Computed values

Y15RuAu16 (Fm-3m) by r2SCAN => density 10.51 g/cm³, energy of cohesion 4.67 eV/atom, D(EF) 0.45 per eV per atom
SrSc2Pt3 (Pnma) by r2SCAN => density 10.19 g/cm³, decomposition energy ΔEd (compound minus competing phases) 102 meV/atom, energy of cohesion 5.56 eV/atom, D(EF) 0.53 per eV per atom
Ag7CuCr8Hf8S32 (Fmm2) by HSE06 => density 5.37 g/cm³, decomposition energy ΔEd (compound minus competing phases) 9 meV/atom
MgZnSi2Sb4 (I-4) by r2SCAN => density 4.56 g/cm³, decomposition energy ΔEd (compound minus competing phases) 85 meV/atom, energy of cohesion 2.89 eV/atom